First-principles data

MoFe2Pt3(101) surface (#123), film 10.5 angstroms in thickness; PBEsol; E_surf: 2.62 J/m^2
La2Sc2Ge2N(100) surface (#139), film 6.5 angstroms in thickness; r2SCAN; E_surf: 1.43 J/m^2
ordered Cd0.5Zn0.5S(100) surface (#115), film 17.7 angstroms in thickness; r²SCAN+SOC (remark: doubtful: it includes the strain energy of another functional's geometry); E_surf: 0.48 J/m^2
Al3AsSb2(100) surface (#119), film 8.5 angstroms in thickness; r2SCAN; E_surf: 0.67 J/m^2